r2SCAN+U with 4 eV on Fe predicts that Fe₇Li₅O₁₂ (C2) (face: (1 0 1), u: Fe 4) has an OER overpotential of 1.04 V, a ΔG_O* − ΔG_OH* of 2.27 eV and a ΔG_OH* of 0.68 eV. r2SCAN+U with 0.5 eV on Fe gives Fe2Ge3O8 (C2/m) (face: (1 0 0), u: Fe 0.5) an OER overpotential of 0.75 V, a ΔG_O* − ΔG_OH* of 1.98 eV and a ΔG_OH* of -0.20 eV.